Within r2SCAN, tetragonal P42/nmc Hf₀.₅Zr₀.₅O₂ with Cd substituting 3.12% of the cation sites and charge-compensating vacancies on 1.56% of the O sites (fully relaxed Zr₁₆Hf₁₅CdO₆₃ supercell, one special quasi-random structure) (remark: the same calculation in r2SCAN+rVV10 missed its lab check) is found to have a relative energy with respect to the ferroelectric Pca2_1 phase of 42.1 meV per formula unit.
Within LDA, tetragonal (P42/nmc) HfO2 with Sm on 12.5% of the cation sites and compensating vacancies on 3.12% of the O sites (stress-free, one quasi-random Hf28Sm4O62 cell) (remark: the same calculation in r2SCAN+rVV10 missed its lab check; the tetragonal cell is distorted, and is tetragonal only on average; nearer to cubic than to tetragonal) is found to have a relative energy with respect to the ferroelectric Pca2_1 phase of -27.9 meV per formula unit.
Within HSE06 on r2SCAN+rVV10 geometries, HfO₂ + 3.12 at.% Ca (cation basis), orthorhombic Pbca, antipolar, with 1.56% of O sites empty to balance the dopant charge (fully relaxed Hf₃₁CaO₆₃ supercell, one special quasi-random structure) (remark: not checked against measurements) is found to have a relative energy with respect to the ferroelectric Pca2_1 phase of -12.3 meV per formula unit.
Within HSE06 on r2SCAN+rVV10 geometries, the antipolar Pbca phase of ZrO₂ with 3.12% Ce substitution on the cation sublattice (fully relaxed Zr₃₁CeO₆₄ supercell, one special quasi-random structure) (remark: not checked against measurements) is found to have a relative energy with respect to the ferroelectric Pca2_1 phase of -5.8 meV per formula unit.
Within r2SCAN, non-polar orthorhombic (Pbcn) HfO2 with Ce on 6.25% of the cation sites, with the dopants filling adjacent cation planes in turn, normal to the polar phase's c axis (relaxed lattice, Hf₃₀Ce₂O₆₄ simulation cell) (remark: not checked against measurements) is found to have a relative energy with respect to the ferroelectric Pca2_1 phase of 21.1 meV per formula unit.
monoclinic (P21/c) Hf0.5Zr0.5O2 with Be on 9.38% of the cation sites and compensating vacancies on 4.69% of the O sites (stress-free, one quasi-random Zr15Hf14Be3O61 cell) was studied in r2SCAN (remark: not checked against measurements), where its relative energy with respect to the ferroelectric Pca2_1 phase equals -63.9 meV per formula unit.
Within HSE06 on r2SCAN+rVV10 geometries, non-polar orthorhombic Hf₀.₅Zr₀.₅O₂ (space group Pbcn) doped with 18.8 cat.% Ge (fully relaxed Hf₁₃Zr₁₃Ge₆O₆₄ supercell, one special quasi-random structure) (remark: not checked against measurements; the polar phase is strongly distorted) is found to have a relative energy with respect to the ferroelectric Pca2_1 phase of -7.8 meV per formula unit.
tetragonal (P42/nmc) HfO2 with Nb on 12.5% of the cation sites and N on 6.25% of the anion sites (stress-free, one quasi-random Hf28Nb4O60N4 cell) was studied in r2SCAN (remark: the same calculation in r2SCAN+rVV10 missed its lab check), where its relative energy with respect to the ferroelectric Pca2_1 phase equals 59.4 meV per formula unit.
Within r2SCAN, (Y, Nb) co-doped monoclinic HfO₂ (P21/c) with 6.25% Y and 6.25% Nb on the cation sites (fully relaxed Hf₂₈Y₂Nb₂O₆₄ supercell, one special quasi-random structure) (remark: not checked against measurements) is found to have a relative energy with respect to the ferroelectric Pca2_1 phase of -52.8 meV per formula unit.
Within HSE06 on r2SCAN+rVV10 geometries, (Lu, Ta) co-doped monoclinic ZrO₂ (P21/c) with 3.12% Lu and 3.12% Ta on the cation sites (fully relaxed Zr₃₀LuTaO₆₄ supercell, one special quasi-random structure) (remark: not checked against measurements) is found to have a relative energy with respect to the ferroelectric Pca2_1 phase of -60.0 meV per formula unit.
(La, Nb) co-doped monoclinic ZrO₂ (P21/c) with 12.5% La and 12.5% Nb on the cation sites (fully relaxed Zr₂₄La₄Nb₄O₆₄ supercell, one special quasi-random structure) was studied in PBEsol (remark: not checked against measurements; the polar phase is strongly distorted), where its relative energy with respect to the ferroelectric Pca2_1 phase equals -2.1 meV per formula unit.
Within r2SCAN, ZrO₂ + 6.25 at.% Ga (cation basis), orthorhombic Pbca, antipolar, with 1.56% of O sites empty to balance the dopant charge (fully relaxed Zr₃₀Ga₂O₆₃ supercell, one special quasi-random structure) (remark: not checked against measurements) is found to have a relative energy with respect to the ferroelectric Pca2_1 phase of 9.0 meV per formula unit.
Within r2SCAN, (In, Ta) co-doped monoclinic ZrO₂ (P21/c) with 3.12% In and 3.12% Ta on the cation sites (fully relaxed Zr₃₀InTaO₆₄ supercell, one special quasi-random structure) (remark: not checked against measurements) is found to have a relative energy with respect to the ferroelectric Pca2_1 phase of -47.8 meV per formula unit.
HfO₂ in the monoclinic P21/c phase with cation-site fractions of 6.25% Y and 3.12% Ce and a compensating O-site vacancy fraction of 1.56% (fully relaxed Hf₂₉Y₂CeO₆₃ supercell, one special quasi-random structure) was studied in LDA (remark: not checked against measurements), where its relative energy with respect to the ferroelectric Pca2_1 phase equals -27.2 meV per formula unit.
antipolar orthorhombic (Pbca) ZrO2 with Dy on 12.5% of the cation sites and compensating vacancies on 3.12% of the O sites (stress-free, one quasi-random Zr28Dy4O62 cell) was studied in PBEsol (remark: not checked against measurements; a more distorted form of the stress-free polar phase is lower), where its relative energy with respect to the ferroelectric Pca2_1 phase equals -14.2 meV per formula unit.
vacancy-compensated antipolar Pbca-HfO₂ (6.25 cation% Y, 3.12 cation% Ti, 1.56% of O sites vacant) (fully relaxed Hf₂₉Y₂TiO₆₃ supercell, one special quasi-random structure) was studied in PBEsol (remark: not checked against measurements), where its relative energy with respect to the ferroelectric Pca2_1 phase equals -13.3 meV per formula unit.
Within PBEsol, Hf₀.₅Zr₀.₅O₂:Ti (12.5 cat%) in the monoclinic P21/c phase (fully relaxed Hf₁₄Zr₁₄Ti₄O₆₄ supercell, one special quasi-random structure) (remark: not checked against measurements) is found to have a relative energy with respect to the ferroelectric Pca2_1 phase of -62.4 meV per formula unit.
Sc-Ta co-doped Pbcn Hf₀.₅Zr₀.₅O₂ (6.25 cat.% Sc, 6.25 cat.% Ta) (fully relaxed Hf₁₄Zr₁₄Sc₂Ta₂O₆₄ supercell, one special quasi-random structure) was studied in HSE06 on r2SCAN+rVV10 geometries (remark: not checked against measurements), where its relative energy with respect to the ferroelectric Pca2_1 phase equals 3.7 meV per formula unit.
antipolar orthorhombic (Pbca) ZrO2 with Mg on 6.25% of the cation sites and compensating vacancies on 3.12% of the O sites (stress-free, one quasi-random Zr30Mg2O62 cell) was studied in HSE06 on r2SCAN+rVV10 geometries (remark: not checked against measurements), where its relative energy with respect to the ferroelectric Pca2_1 phase equals -3.0 meV per formula unit.
Cr-doped monoclinic ZrO₂ (P21/c) with Cr on 12.5% of cation sites and charge-compensating vacancies on 3.12% of O sites (fully relaxed Zr₂₈Cr₄O₆₂ supercell, one special quasi-random structure) was studied in HSE06 on r2SCAN+rVV10 geometries (remark: not checked against measurements), where its relative energy with respect to the ferroelectric Pca2_1 phase equals -63.1 meV per formula unit.
tetragonal (P42/nmc) HfO2 with Y on 12.5% of the cation sites and compensating vacancies on 3.12% of the O sites, with the dopants filling adjacent cation planes in turn, normal to the polar phase's a axis (stress-free, Hf28Y4O62 cell) was studied in PBEsol (remark: the same calculation in r2SCAN+rVV10 missed its lab check; the tetragonal cell is distorted, and is tetragonal only on average), where its relative energy with respect to the ferroelectric Pca2_1 phase equals -19.3 meV per formula unit.
tetragonal P42/nmc Hf₀.₅Zr₀.₅O₂ with Cd substituting 9.38% of the cation sites and charge-compensating vacancies on 4.69% of the O sites (fully relaxed Zr₁₅Hf₁₄Cd₃O₆₁ supercell, one special quasi-random structure) was studied in r2SCAN+rVV10 (remark: this method missed its lab check; the polar phase is strongly distorted; a more distorted form of the stress-free polar phase is lower; the tetragonal cell is distorted, and is tetragonal only on average), where its relative energy with respect to the ferroelectric Pca2_1 phase equals -51.1 meV per formula unit.
Within r2SCAN+rVV10, non-polar orthorhombic (Pbcn) Hf0.5Zr0.5O2 with Sc on 6.25% of the cation sites and F on 3.12% of the anion sites (stress-free, one quasi-random Hf15Zr15Sc2O62F2 cell) (remark: not checked against measurements) is found to have a relative energy with respect to the ferroelectric Pca2_1 phase of 95.1 meV per formula unit.
Within HSE06 on r2SCAN+rVV10 geometries, aluminum and niobium co-doped tetragonal-phase HfO₂ (P42/nmc), at 3.12% and 3.12% of cation sites, respectively (fully relaxed Hf₃₀AlNbO₆₄ supercell, one special quasi-random structure) (remark: the same calculation in r2SCAN+rVV10 missed its lab check) is found to have a relative energy with respect to the ferroelectric Pca2_1 phase of 46.3 meV per formula unit.
Within LDA, vacancy-compensated antipolar Pbca-Hf₀.₅Zr₀.₅O₂ (6.25 cation% Gd, 3.12 cation% Ti, 1.56% of O sites vacant) (fully relaxed Zr₁₅Hf₁₄Gd₂TiO₆₃ supercell, one special quasi-random structure) (remark: not checked against measurements) is found to have a relative energy with respect to the ferroelectric Pca2_1 phase of -7.0 meV per formula unit.
HfO₂ in the monoclinic P21/c phase with cation-site fractions of 12.5% Gd and 6.25% Ce and a compensating O-site vacancy fraction of 3.12% (fully relaxed Hf₂₆Gd₄Ce₂O₆₂ supercell, one special quasi-random structure) was studied in r2SCAN (remark: not checked against measurements; the polar phase is strongly distorted), where its relative energy with respect to the ferroelectric Pca2_1 phase equals -5.2 meV per formula unit.
Within r2SCAN, monoclinic (P21/c) Hf0.5Zr0.5O2 with Ti on 3.12% of the cation sites (stress-free, one quasi-random Zr16Hf15TiO64 cell) (remark: not checked against measurements) is found to have a relative energy with respect to the ferroelectric Pca2_1 phase of -56.7 meV per formula unit.
Within LDA, tetragonal P42/nmc ZrO₂ with Y substituting 12.5% of the cation sites and charge-compensating vacancies on 3.12% of the O sites (fully relaxed Zr₂₈Y₄O₆₂ supercell, one special quasi-random structure) (remark: the same calculation in r2SCAN+rVV10 missed its lab check; a more distorted form of the stress-free polar phase is lower) is found to have a relative energy with respect to the ferroelectric Pca2_1 phase of -73.5 meV per formula unit.
Within LDA, tetragonal P42/nmc Hf₀.₅Zr₀.₅O₂ with Y substituting 12.5% of the cation sites and charge-compensating vacancies on 3.12% of the O sites (fully relaxed Hf₁₄Zr₁₄Y₄O₆₂ supercell, one special quasi-random structure) (remark: the same calculation in r2SCAN+rVV10 missed its lab check) is found to have a relative energy with respect to the ferroelectric Pca2_1 phase of -33.1 meV per formula unit.
Within r2SCAN, monoclinic (P21/c) ZrO2 with Y on 12.5% of the cation sites and compensating vacancies on 3.12% of the O sites, with the dopants filling adjacent cation planes in turn, normal to the polar phase's a axis (relaxed lattice, Zr₂₈Y₄O₆₂ simulation cell) (remark: not checked against measurements; the polar phase is strongly distorted) is found to have a relative energy with respect to the ferroelectric Pca2_1 phase of -28.4 meV per formula unit.
Within r2SCAN+rVV10, HfO₂ + 6.25 at.% B (cation basis), orthorhombic Pbca, antipolar, with 1.56% of O sites empty to balance the dopant charge (fully relaxed Hf₃₀B₂O₆₃ supercell, one special quasi-random structure) (remark: not checked against measurements) is found to have a relative energy with respect to the ferroelectric Pca2_1 phase of -3.4 meV per formula unit.
monoclinic (P21/c) HfO2 with Sm on 6.25% of the cation sites and compensating vacancies on 1.56% of the O sites (stress-free, one quasi-random Hf30Sm2O63 cell) was studied in PBEsol (remark: not checked against measurements), where its relative energy with respect to the ferroelectric Pca2_1 phase equals -44.4 meV per formula unit.